{"formula": "orthorhombic ScSi2", "sg": "Cmcm, No. 63", "xc": "optB86b-vdW", "near-Fermi-level density of states (DOS, window half-width ≈ 0.2 eV) [states/eV per atom]": 0.390}
{"formula": "MgTl2SiSe4", "sg": "I-42m", "case": "+2% biaxial strain in the (001) plane, other dimensions held", "xc": "HSE06 hybrid DFT", "calculated Eg [eV]": 1.2}
{"formula": "tetragonal BiSeO", "sg": "I4/mmm, No. 139", "case": "+2% uniaxial strain along [001]", "xc": "DFT (PBEsol)", "remark": "without LO-TO splitting", "highest phonon wavenumber at q = 0 (without LO–TO splitting) [1/cm]": 387}
{"formula": "tetragonal Na2AsH", "sg": "I4mm, No. 107", "xc": "MS2", "average volume per atom [Å³/atom]": 22}